Simulation summary

We ran DFT-PBEsol on IrAg2CuAl4 (P3m1) and found that its cell volume per atom is 15.5 Å³/atom. When the (101) face of tetragonal Li6S2Se (I4/mmm, no. 139) (film thickness 4.0 Å) is calculated with DFT (LDA), the ionization energy is 5.10 eV. When the (100) surface of MoCo3Ni4 (I4/mmm) (8.7 Å film) is calculated with DFT (r2SCAN), the average nearest-neighbour interatomic distance is 2.439 Å, the geometric slab thickness excluding atomic radii is 7.325 Å and the shortest interatomic distance d_min is 2.402 Å. When a W substitutional on Ta in monoclinic Ta2PdS6 (C2/m, no. 12) (substituted fraction x = 1/6) is calculated with PET-OMAD-S (machine-learned potential) (remark: doubtful: it includes the strain energy of another functional's geometry), the substitution energy is 1.40 eV. We ran r²SCAN+D3(BJ) on a two-dimensional crystal of monoclinic V2Pt3S3Se7 (Cm, no. 8) (2L) (remark: doubtful) and found that its ionization energy is 5.39 eV. When the (100) surface of PtIn5 (I4/mcm) (7.0 Å film) is calculated with DFT (r2SCAN), the average DOS within approximately ±0.2 eV of the Fermi level is 0.442 states/eV per atom. When tetragonal Sc2Ag3 (I4/mmm, no. 139) is calculated with DFT-PBEsol (remark: without LO-TO splitting), the highest-frequency Γ mode without LO–TO splitting is 232 cm-1. When the (110) surface of LaYInGa (P4mm) (5.2 Å film) is calculated with DFT (LDA), the WF is 3.29 eV. When a neutral vacant N site in tetragonal Mg2YSnN (P4/mmm, no. 123) (30-atom cell, μ_i = μ_i(pure element)) is calculated with r²SCAN+D3(BJ)+SOC (remark: doubtful: it includes the strain energy of another functional's geometry), the formation energy E_f is 3.01 eV. We ran DFT (r2SCAN) on Mo substituting for Nb in Nb3Rh (Pm-3n) (1 in 24) and found that its a-axis length is 5.140 Å, its ⟨d_NN⟩ (dopant site, 14-fold coordination) is 2.973 Å and its per-atom volume change ΔV/V_0 is -0.497 %. We ran hybrid DFT (HSE06) on the (010) surface of TiW2NbO8 (Cmm2) (6.9 Å film) and found that its calculated band gap E_g is 0.00 eV. When a neutral vacant Ga site in rhombohedral Al3GaSb3As (R3m, no. 160) (32-atom cell, μ_i = μ_i(pure element)) is calculated with DFT-PBEsol, the formation energy E_f is 2.55 eV.